Calculated properties

Calculations on AgAuSn (R-3m) with r2SCAN+rVV10 (remark: doubtful: it includes the strain energy of another functional's geometry) yield an energy relative to the F-43m phase of 26.14 meV per atom.
With HSE, we obtain for CuInSn (P42/mmc) (remark: doubtful: it includes the strain energy of another functional's geometry) an energy relative to the F-43m phase of 10.52 meV per atom.
Calculations on HfAuIn (Cmcm) with rSCAN (remark: doubtful: it includes the strain energy of another functional's geometry) yield an energy relative to the F-43m phase of 114.6 meV per atom.
With RPA@r2SCAN, we obtain for TiPtSi (P6_3mc) an energy relative to the F-43m phase of 23.52 meV per atom.
With RPA@r2SCAN, we obtain for HfAuAl (P-6m2) an energy relative to the F-43m phase of -11.24 meV per atom.